Simulation summary

Task: estimate the r2SCAN+rVV10 result for a 6-atom Zn cluster on Ru(0001), with a full layer of H in fcc hollows (lowest heaped or upright form).
Answer: closest Zn···Zn contact within the cluster 2.40 Å, nearest-neighbor distance to a surface H atom 1.94 Å, cluster net charge from Bader analysis 1.64 e, cluster net spin magnetic moment from Hirshfeld analysis 0.0 μB and adhesion energy relative to the free cluster frozen in its supported geometry (positive = bound) 5.86 eV